Q: What does DFT (PBEsol) give for BaSrAg4Ge2Si2 (space group No. 38)?
A: The volume is 20.8 Å³ per atom.

Q: What does DFT (r2SCAN) give for Cu6SnGe (space group P-6m2)?
A: The density of states within about 0.2 eV of the Fermi level is 0.260 states/eV per atom.

Task: estimate the DFT (LDA) result for ScPt2Al (space group No. 194) (remark: doubtful: it includes the strain energy of another functional's geometry).
Answer: energy of formation -1.17 eV per atom

Q: What does hybrid DFT (HSE06) give for MgYAu2 (space group Fm-3m)?
A: The volume is 20.7 Å³ per atom.

Task: estimate the MS-B86bl result for RhPdZn2 (space group No. 123).
Answer: volume 13.5 Å³ per atom

Task: estimate the PET-OMAD-S (machine-learned potential) result for PbSi5 (space group C2/m) (-1.2% biaxial strain in the (001) plane).
Answer: energy relative to the unstrained cell 2.847 meV/atom and mean in-plane stress, positive in tension -1.702 GPa

Q: What does DFT (PBEsol) give for Cd3HgS3Se (space group No. 38)?
A: The hole mass (harmonic mean over directions) is 0.154 m_e, the shear modulus (Hill average) is 16.61 GPa, the Young's modulus (Hill average) is 45.51 GPa, the Poisson's ratio (Hill average) is 0.370, the longitudinal speed of sound in a polycrystal is 3.740 km/s and the transverse speed of sound in a polycrystal is 1.698 km/s.

Q: What does rVV10 give for TiV2S4Se2 (space group No. 164)?
A: The volume is 19.5 Å³ per atom.

Q: What does r2SCAN+D3(BJ) give for BaAcGaO4 (space group No. 107)?
A: The lowest optical phonon at the zone centre (negative if imaginary) is 91.94 cm⁻¹, the mean electronic relative permittivity is 4.306 and the long-wavelength refractive index (mean over directions) is 2.075.

Q: What does rSCAN give for Cu2IrAg (space group Pmmm) (on the lattice of Ru2IrAg)?
A: The density of states within about 0.2 eV of the Fermi level is 0.820 states/eV per atom and the mean Fermi velocity is 3.759 10⁵ m/s.

Q: What does SevenNet-0 (machine-learned potential) give for AgIn2AsS2 (space group No. 119)?
A: The energy of formation is -0.34 eV per atom.

Q: What does DFT (r2SCAN) give for Rb2Li2TeSe (space group No. 74) (-1% [001] uniaxial strain)?
A: The static permittivity is 8.4.